Calculated properties

Compound & Space group & Case & Method & Remark & Result \\
\hline
MoN (molybdenum nitride) & Pnma, No. 62 & solute Re atoms, rich limits set by the pure elements or spontaneous vacancies, ignoring other compounds & r²SCAN & this method missed its lab check; the perfect host can distort, which makes this less sure; this route is in doubt & equilibrium E_a for Mo-vacancy-assisted diffusion from the ground-state site, Mo-rich 3.54 eV; activation energy for Mo-vacancy-mediated diffusion at equilibrium under N-rich conditions, referenced to the most stable site 2.51 eV \\
Mo3Al & Pm-3n & dissolved Mn, rich limits set by the pure elements or spontaneous vacancies, ignoring other compounds & r²SCAN & this method missed its lab check; this route is in doubt & equilibrium E_a for Mo-vacancy-assisted diffusion from the ground-state site, Mo-rich 6.78 eV; activation energy for Mo-vacancy-mediated diffusion at equilibrium under Al-rich conditions, referenced to the most stable site 5.98 eV \\
MoP (molybdenum phosphide) & P6̄m2, No. 187 & solute Si atoms, rich limits set by the pure elements or spontaneous vacancies, ignoring other compounds & optB86b-vdW on r²SCAN geometries & the same calculation in r2SCAN missed its lab check; this route is in doubt & equilibrium E_a for Mo-vacancy-assisted diffusion from the ground-state site, Mo-rich 9.65 eV; activation energy for Mo-vacancy-mediated diffusion at equilibrium under P-rich conditions, referenced to the most stable site 5.54 eV \\
Mo₃Si (molybdenum silicide) & Pm3̄n, No. 223 & solute Cr atoms, rich limits set by the pure elements or spontaneous vacancies, ignoring other compounds & RPBE on r²SCAN geometries & the same calculation in r2SCAN missed its lab check & equilibrium E_a for Mo-vacancy-assisted diffusion from the ground-state site, Mo-rich 4.45 eV; activation energy for Mo-vacancy-mediated diffusion at equilibrium under Si-rich conditions, referenced to the most stable site 4.04 eV \\